Computed values

formula, space group, system, functional, remark, Ead of N using RPBE [eV]
ScCoAl, Amm2, (100)-oriented surface, RPBE, -, -1.26
Tm4Ni3Ga, Pmm2, (001) surface, RPBE, -, -1.04
Tb2Co2Al, Immm, (001)-oriented surface, RPBE, -, -1.47
gamma2-Mn5Al8, R3m, (10-11)-oriented surface, RPBE, -, -1.17
Mn3FeCo4, P4/mmm, (001)-oriented surface, RPBE, -, -1.34
TiCoBi, F-43m, -, RPBE, −0.06 eV on another face, -0.81
Mn2Co3Ga, Cmmm, (010)-oriented surface, RPBE, -, -1.21
Sc3Si, P42/n, (120) surface, RPBE, -, -2.93
Sc2Zn3Ge, Pmc2_1, (011)-oriented surface, RPBE, -, -1.46
Sr3MgSn3, C2/m, (20-1)-oriented surface, RPBE, -, 0.65
Ru5ZnSn4, P4/mmm, (110) surface, RPBE, -, -0.80
Mn3CoSi4, R3, (10-11)-oriented surface, RPBE, -, 0.02